DFT results

Within DFT-PBEsol, a Pb_Bi center in bismuth oxysulfide (Bi2O2S) in C2/c (1 out of 16) (remark: doubtful: the moment doesn't fit the electron count, so bands are partly filled on this k-mesh) is found to have a net spin moment of the cell of 0.676 μB and a largest spin moment on one atom of 0.156 μB.
A Br_O center (4-fold site) in orthorhombic magnesium metasilicate perovskite (1 out of 24) was studied in DFT-r2SCAN, where its net spin moment of the cell equals 1 μB and its largest spin moment on one atom equals 0.106 μB.
Within vdW-DF, a V_Se^0 center (site 4 of 4) in Zr5S2Se8 in C2/m (30 atoms per supercell) (remark: doubtful: the moment doesn't fit the electron count, so bands are partly filled on this k-mesh) is found to have a net spin moment of the cell of 0.994 μB and a largest spin moment on one atom of 0.344 μB.
An In_Si center in zircon-type hafnium silicate (1 out of 8) was studied in DFT-HSE06 (remark: doubtful: the k-mesh, or the interpolation on it, may be too coarse), where its net spin moment of the cell equals 0.254 μB and its largest spin moment on one atom equals 0.019 μB.
A V_In^0 center (site 1 of 2) in CdIn2S2Se2 in C2 (35 atoms per supercell) was studied in PBEsol+D3(BJ), where its net spin moment of the cell equals 1 μB and its largest spin moment on one atom equals 0.207 μB.
An Y_Sr center in strontium peroxide (SrO2) in Cmcm (1 out of 12) was studied in PBEsol+SOC, where its net spin moment of the cell equals 1 μB, its largest spin moment on one atom equals 0.408 μB and its largest orbital moment on one atom, in size equals 0.000 μB.
Within DFT-HSE06, a Li_i^0 center in NaSrAs in F-43m (24 atoms per supercell) (remark: doubtful) is found to have a net spin moment of the cell of 0.500 μB and a largest spin moment on one atom of 0.011 μB.
A V_Zn^0 center (site 6 of 6) in MgZn6S6Se in R3m (42 atoms per supercell) was studied in r2SCAN+D3(BJ)-ATM (remark: doubtful: the moment doesn't fit the electron count, so bands are partly filled on this k-mesh), where its net spin moment of the cell equals 1.75 μB and its largest spin moment on one atom equals 0.292 μB.